Calculated properties

Task: estimate the r2SCAN+rVV10 result for NF3 on an otherwise clean Ni(111) surface (intact molecule, surface coverage 1.20 nm^-2) (remark: at best metastable, as a reacted form is lower in r2SCAN+rVV10).
Answer: closest bonding distance of adsorbate N to surface Ni 1.96 angstrom and largest-magnitude change in F-N bond length on adsorption (signed) 0.015 angstrom